Simulation summary

According to r²SCAN, Ti₅CO₂N₂ (#166) has a modulus of elasticity in shear of 138 GPa and an E of 348 GPa.

At the r²SCAN+rVV10 level, LaPdIn₅ (#123) shows a modulus of elasticity in shear of 34 GPa and an E of 88 GPa.

According to r²SCAN, Ba₅(BO₃)₃F (#62) has a modulus of elasticity in shear of 24 GPa and an E of 63 GPa.

According to r²SCAN, Pd₂InAl (#123) has a modulus of elasticity in shear of 47 GPa and an E of 128 GPa.

At the r²SCAN+rVV10 level, LiAcBi (#187) shows a modulus of elasticity in shear of 34 GPa and an E of 82 GPa.

According to r²SCAN, Ti8ON7 (Fm-3m) has a modulus of elasticity in shear of 187 GPa and an E of 459 GPa.

According to r²SCAN, cubic SrZrO3 (Pm-3m) has a modulus of elasticity in shear of 98 GPa and an E of 245 GPa. In experiments on SrZrO3 (perovskite, Pnma), the Young's modulus is 170 GPa.

At the r²SCAN level, LaNi3Rh2 (Cmmm) shows a modulus of elasticity in shear of 68 GPa and an E of 180 GPa.

According to r²SCAN, PdTeI (#131) has a modulus of elasticity in shear of 16 GPa and an E of 41 GPa.

At the r²SCAN level, BaNiIr2 (R3m) shows a modulus of elasticity in shear of 37 GPa and an E of 98 GPa.

According to r²SCAN+rVV10, K3TeCl (Pnma) has a modulus of elasticity in shear of 6 GPa and an E of 15 GPa.

At the r²SCAN+rVV10 level, BaZn₂(AsO₄)₂ (#14) shows a modulus of elasticity in shear of 35 GPa and an E of 93 GPa.

At the r²SCAN level, Pd3HgPbSe2 (R-3m) shows a modulus of elasticity in shear of 20 GPa and an E of 55 GPa.

According to r²SCAN+rVV10, Mg8Zn3SnTe12 (P1) has a modulus of elasticity in shear of 11 GPa and an E of 30 GPa.

At the r²SCAN+rVV10 level, Hf₇ZrO₁₆ (#1) shows a modulus of elasticity in shear of 120 GPa and an E of 306 GPa.

According to r²SCAN, Ti₄AlSiN₂ (#187) has a modulus of elasticity in shear of 127 GPa and an E of 307 GPa.

According to r²SCAN+U, MnB₂O₄ (#60) has a modulus of elasticity in shear of 32 GPa and an E of 83 GPa.

At the r²SCAN level, BaCaMg₂P₂F₂ (#129) shows a modulus of elasticity in shear of 24 GPa and an E of 62 GPa.

At the r²SCAN level, Mg₃WN₄ (#31) shows a modulus of elasticity in shear of 62 GPa and an E of 160 GPa.

At the r²SCAN level, eta-W₄Ni₂C shows a modulus of elasticity in shear of 155 GPa and an E of 403 GPa.

According to r²SCAN+rVV10, Sr8Cu3In4N5 (Immm) has a modulus of elasticity in shear of 30 GPa and an E of 77 GPa.

At the r²SCAN+rVV10 level, Ba₃CaTi₄O₁₂ (#107) shows a modulus of elasticity in shear of 77 GPa and an E of 191 GPa.

According to r²SCAN, HfTa₁₁Si₂₄ (#5) has a modulus of elasticity in shear of 151 GPa and an E of 359 GPa.

According to r²SCAN, cubic pyrochlore Y₂Ge₂O₇ has a modulus of elasticity in shear of 124 GPa and an E of 312 GPa.